* N(CH3)2 adsorbed on C54-TiSi2(111) with Si termination: optB88-vdW//rev-vdW-DF2 (remark: the same calculation in rev-vdW-DF2 missed its lab check) reaction energy to form it from the gases CH4, NH3 and H2 0.92 eV
* Mo((CH3)3CN)2(N(CH3)2) adsorbed on Si-terminated Mo3Si(110): r2SCAN+rVV10//rev-vdW-DF2 (remark: the same calculation in rev-vdW-DF2 missed its lab check) formation energy ΔEf with respect to solid molybdenum and gaseous CH4, NH3 and H2 6.59 eV
* CF3C(O)CC(CF3)O on Ir(211): optB88-vdW//rev-vdW-DF2 (remark: the same calculation in rev-vdW-DF2 missed its lab check) formation energy (gas-phase reference states: H2O, CH4, HF, H2) 7.88 eV
* F on O's site in amorphous InGaZnO4 (cooled at 3 K/ps), mean over sites, Fermi level at the conduction band minimum, against ½F2 and ½O2: HISS (remark: a learned potential made the glass; not checked against measurements; some sites trap no further electrons; some of its traps are shallow in r2SCAN, and may ionise in a larger cell) formation energy in charge state -1 0.47 eV
* substitutional N at the O site in a-InGaZnO with In:Ga:Zn = 1:4:1, O site, pre-defect bonds to Ga of 1.88/1.89/2.00 Å, EF = EC, vs. ½N2 and ½O2: HISS (remark: a learned potential made the glass; not checked against measurements, and a related check on crystals missed; one site in one model; may include the glass's own relaxation; includes a lasting rearrangement of the glass) formation energy in charge state +1 7.05 eV
* RuHOF3 adsorbed on Ru(0001): r2SCAN+rVV10//rev-vdW-DF2 (remark: the same calculation in rev-vdW-DF2 missed its lab check) formation energy ΔEf with respect to solid ruthenium and gaseous HF, H2O and H2 -0.60 eV
* O_i defect in amorphous In-Ga-Zn oxide, cation ratio In:Ga:Zn = 2:1:2, εF at the CBM, chemical potential from ½O2, site with a peroxo group for q = 0, binding Zn (2.00 Å) and In (2.14 Å) through one O, Zn (1.93 Å) and In (2.27 Å) through the other: HISS (remark: a learned potential made the glass; not checked against measurements, and a related check on crystals missed; a single hole may be bound too weakly; one site in one model) formation energy in charge state -1 0.07 eV
* HCO(ads) on Cl-precovered Mo(110) with an Cl areal density of 5.3 × 10^14 cm⁻², 1.12 nm² of surface per periodic cell: optB88-vdW//rev-vdW-DF2 (remark: the same calculation in rev-vdW-DF2 missed its lab check on clean surfaces; the layer rearranges into a higher form than its reference, and a lower one may exist) reaction energy to form it from the gases CH4, H2O and H2 0.62 eV, adsorption energy relative to that on the clean surface (positive = destabilized) 0.47 eV
* CF3C(O)2CC(CF3)O on Rh(211): r2SCAN+rVV10//rev-vdW-DF2 (remark: the same calculation in rev-vdW-DF2 missed its lab check; the slab's lower magnetic state isn't used) formation energy (gas-phase reference states: H2O, CH4, HF, H2) 9.84 eV
* F_i defect in amorphous In-Ga-Zn oxide, cation ratio In:Ga:Zn = 3:1:1, site occupied as fluoride at defect charge -1, F shared by two In cations 2.23 and 2.24 Å away, electron chemical potential at the CBM, ½F2 reference state: r2SCAN (remark: a learned potential made the glass; not checked against measurements; one site in one model) formation energy in charge state -1 -2.72 eV
* substitutional N at the O site in a-InGaZnO with In:Ga:Zn = 1:1:4, Fermi level at the conduction band edge, reference states ½N2 and ½O2, oxygen site with original nearest neighbors Ga (1.82 Å) and Zn (1.89, 1.92 Å): r2SCAN (remark: a learned potential made the glass; not checked against measurements, and a related check on crystals missed; a single hole may be bound too weakly; one site in one model) formation energy in charge state 0 4.23 eV
* substitutional N at the O site in a-InGaZnO with In:Ga:Zn = 4:1:1, O site, pre-defect bonds to In of 2.04/2.09/2.12 Å, EF = EC, vs. ½N2 and ½O2: DD-PBE0 (remark: a learned potential made the glass; not checked against measurements, and a related check on crystals missed; a single hole may be bound too weakly; one site in one model) formation energy in charge state 0 4.60 eV